| formula | space group | method | remark | result |
|---|---|---|---|---|
| HgZnO₂ | P3m1 | PBEsol | - | density 8.676 g/cm³; mean distance to the nearest neighbour 2.012 Å; lattice constant a 3.335 Å; lattice constant c 5.922 Å; mean distance from the O site to its 4 nearest neighbours 2.121 Å |
| PbGe3 | P3m1 | PBEsol+SOC | doubtful: it includes the strain energy of another functional's geometry | energy of formation 0.23 eV per atom |